Calculations on Mg substituting for Ga at the (110) antiphase boundary in GaSb (space group #216) (defect charge -1, its bulk site taken as zero) with PBEsol on rescaled r2SCAN geometries (VASP) (remark: not checked against measurements) yield an E_seg (1.0 Å from the fault midplane, coordinated by 1 Ga + 3 Sb) of 0.393 eV and a segregation energy at a site with 4 antimony neighbours, 3.3 Å from the fault centre of -0.033 eV.

Calculations on the recoil ejection of SiH2 from the surface of bare p(2×2) buckled-dimer (100) surface of silicon modified by adding 10.2 hydrogen atoms per square nanometer (outward momentum normal to the surface imparted to the entire SiH₂ moiety, attached via 2 Si–Si bonds with its Si lying 1.27 Å beneath the topmost atom, 1.18 nm² simulation cell, 0 K) with PBEsol on r2SCAN geometries (remark: the same calculation in r2SCAN missed its lab check on differences between elements' cohesive energies) yield an energy cost of removing a neutral SiH₂ group with both fragment and surface held rigid of 5.09 eV.

Calculations on the saddle point for the gas-phase CuI + Si₂H₆ → Cu(SiH₃) + SiH₃I silylation reaction (S = 0 pathway) with ωB97X-D3(BJ) yield a Si-I distance (forming bond) of 2.89 Å and a Mayer bond order between the bond-forming Si and I atoms of 0.45.

With rev-vdW-DF2, we obtain for adsorbed HCHO on Al-terminated Al₃Ti(110) (remark: this method missed its lab check) a binding energy to the surface (negative if bound) of -1.60 eV and a reaction energy to form it from the gases CH₄, H₂O and H₂ of 0.74 eV.

Calculations on the splitting of surface-bound TaI into adsorbed tantalum and iodine atoms on Si-terminated TaSi₂(101̄2) with rev-vdW-DF2 (remark: the surface itself rearranges) yield a d(Ta–I) at the transition state for the bond being cleaved of 3.98 Å, a magnitude of the TS imaginary frequency with the slab atoms held fixed of 38 cm⁻¹, a net Bader charge on the adsorbate in the activated complex of 0.05 e and a zero-point vibrational energy correction to the forward reaction barrier of -0.01 eV.

Calculations on the etch step (*Ge)(*GeH)GeF2 + F2(g) → (*Ge)GeF3 + *GeHF (F2 breaking the Ge-Ge chain bond; once the site has reacted with 1 HF) on (110)-oriented germanium in which every top surface atom carries one H atom (1.36 nm² slab model) with r2SCAN+rVV10 (remark: this method missed its lab check on barriers; a lower path may exist; no saddle was found) yield an activation energy relative to the start of the reaction path of 0.00 eV.

With ωB97X-D3(BJ), we obtain for gaseous MoOCl(NH2)⁻ (doublet, anion of: amidochlorooxomolybdenum) a zero point energy (ZPE) of 0.755 eV, a harmonic frequency of the softest vibrational mode of 128 cm⁻¹ and a highest harmonic frequency of 3647 cm⁻¹.

With PBE0-D3(BJ) on r2SCAN+rVV10 geometries, we obtain for the reaction Al-O + H2O → Al-OH + H-O of one molecule with one Al-O bond in Al₃O₃N glass (one typical site, r(Al–O) = 1.72 Å, CN of attacked Al = 3 O + 1 N, CN of leaving O = 3 Al, θ(Al–O–Al) = 109°, 144° from the reacting bond) (remark: barely checked against measurements; a learned potential made the glass; other bonds change too; probably about 0.2 eV too low, to judge by coupled cluster on molecules; the search is unsure in glasses with a metal; the attacked bond doesn't fully break; includes a lasting rearrangement of the glass) a barrier height ΔE‡ relative to the infinitely separated molecule and glass of 1.42 eV.